DFT results

r2SCAN+rVV10 shifted to the HSE06 gap gives Br<sub>4</sub>EuK<sub>2</sub> [Pbam] a n(0) of 1.65, a high-frequency dielectric constant of 2.72, a RI at 589 nm of 1.68, an optical birefringence (λ → ∞) of 0.019, a Δn(589 nm) of 0.026 and an Abbe number of 31. r2SCAN+rVV10 shifted to the HSE06 gap gives AgBr<sub>6</sub>Cs [P-1] a n(0) of 2.84, a high-frequency dielectric constant of 8.09, a RI at 589 nm of 2.14, an optical birefringence (λ → ∞) of 1.871, a Δn(589 nm) of 1.706 and an optical absorption edge at 1 μm⁻¹ (direct transitions only) of 1.06 eV.